Simulation summary

Q: What does HSE06 on r2SCAN+rVV10 geometries give for AlN in the flat-layer P6_3/mmc-type hexagonal structure (planarity imposed), with Mg on 16.7% and Si on 16.7% of cation sites (lattice-matched in plane to wurtzite (0001), biaxially strained by +3%, one SQS supercell (Al32Mg8Si8N48)) (remark: not checked against measurements)?
A: The energy relative to the wurtzite film is 236.7 meV per formula unit.

Task: estimate the PBEsol result for GaN in the flat-layer P6_3/mmc-type hexagonal structure (planarity imposed), with Mg on 8.33% and Zr on 8.33% of cation sites (lattice-matched in plane to wurtzite (0001), biaxially strained by +2%, one SQS supercell (Ga40Mg4Zr4N48)) (remark: not checked against measurements).
Answer: energy relative to the wurtzite film 321.2 meV per formula unit